## ZrSe$_2$Br$_2$ (C2/m)
DFT-LDA results
remark: doubtful: it includes the strain energy of another functional's geometry
formation energy: -1.31 eV per atom

## In$_3$P$_2$As (Cm)
SCAN results
remark: doubtful: it includes the strain energy of another functional's geometry
formation energy: -0.32 eV per atom

## SnRhZr$_6$ (Pm-3)
r2SCAN+D3(BJ)+SOC results
formation energy: -0.39 eV per atom

## In$_3$Au$_2$ (P-3m1)
DFT-LDA results
formation energy: -0.19 eV per atom

## Al$_2$NP (R3m)
N12 results
formation energy: -0.54 eV per atom

## Al$_3$InAs$_2$Sb$_2$ (Cm)
r2SCAN meta-GGA results
formation energy: -0.36 eV per atom

## Pt$_2$Ta$_5$Zr (P-4m2)
LAK results
formation energy: -0.48 eV per atom

## C4SiGe5 (Cm)
PET-OMat-S (machine-learned potential) results
formation energy: 0.55 eV per atom

## ordered In$_{0.8}$Al$_{0.2}$N (I-4m2)
r2SCAN meta-GGA results
formation energy: -0.35 eV per atom

## Cd3ZnS3Se (R3m)
PET-OMat-S (machine-learned potential) results
formation energy: -0.66 eV per atom

## InCuNi$_2$ (Pmmm)
MS-B86bl results
formation energy: -0.01 eV per atom

## Hg$_3$Zn$_3$Se$_5$Te (P3m1)
PET-OMAD-S (machine-learned potential) results
formation energy: -0.37 eV per atom